1. Ba3NaP [P63/mmc]: GGA-PBEsol volume 51 A^3/atom
2. Co3NiCu4 [P3m1], Mn substituting for Co (site 1 of 3), 16.7% Mn: GGA-PBEsol D(E) averaged from about 0.4 eV below to about 0.4 eV above EF 1.004 states/eV per atom, spin polarization near the Fermi level -42.82 %, total magnetization of the cell 8.936 Bohr magnetons, largest atomic spin magnetic moment 1.595 Bohr magnetons
3. Al3Cu4W, (110) film, ~8 Å thick, outermost Al replaced by Ir: rev-vdW-DF2 work function Φ 5.1 eV
4. Ag2CuSbSe4 [I-42m], (100) surface, 8.6 Å film: BEEF-vdW (remark: doubtful: it includes the strain energy of another functional's geometry) surface energy σ 0.4 J/m^2
5. Cu2Ti [Fd-3m], Pd_Cu defect, site fraction 1/16: r2SCAN meta-GGA cell parameter a 6.893 Å, average of the 6 shortest interatomic distances from the doping site 2.505 Å, atomic volume change ΔΩ/Ω0 1.161 %
6. Hf2Y2N3 [C2/m]: r2SCAN meta-GGA cell parameter a 11.47 Å, unit-cell parameter b 3.369 Å, c-axis lattice parameter 5.708 Å, calculated density 9.037 g/cm^3, mean nearest-neighbour distance 2.262 Å, angle between the a and c axes of the conventional cell 106.1 degrees
7. LiNaK4P2 [C2/m]: GGA-PBEsol calculated density 1.817 g/cm^3, mean nearest-neighbour distance 3.051 Å, cell parameter a 22.62 Å, unit-cell parameter b 5.021 Å, c-axis lattice parameter 8.650 Å, angle between the a and c axes of the conventional cell 112.5 degrees
8. TaMo [Pmmm]: DFT-LDA D(E) averaged from about 0.2 eV below to about 0.2 eV above EF 0.625 states/eV per atom
9. ordered YTe0.5Se0.5 [P4mm], (1 1 0) surface plane, 11.6 Å thick layer: vdW-DF3-opt1 D(E) averaged from about 0.2 eV below to about 0.2 eV above EF 0.622 states/eV per atom
10. InSbGeTe4 [R3m], sheet, 2-layer slab: r2SCAN+rVV10 (remark: doubtful) electron affinity χ 5.4 eV
11. Al4Ga4N7P [Cm], v_N (q = 0) defect (site 7 of 7), 32-atom simulation cell: r2SCAN+D3(BJ) calculated highest occupied to lowest unoccupied eigenvalue gap 0.043 eV
12. Ca3PtGa3Sn2 [P-62m], (10-10) surface, 6.2 Å film: HSE06 hybrid DFT calculated band gap 0.0 eV